Simulation summary

We ran r2SCAN on erbium orthoferrite (ErFeO3) (Pnma, #62) and found that its free energy of adsorbed OH is 0.17 eV. When the (101) facet of TbPdSn intermetallic (Pnma, #62) is calculated with r2SCAN (remark: on (101), S next to Pd and Tb, H to Pd), the barrier to splitting adsorbed H2S in r2SCAN is 0.17 eV and the transition-state energy for splitting H2S in r2SCAN is -0.722 eV.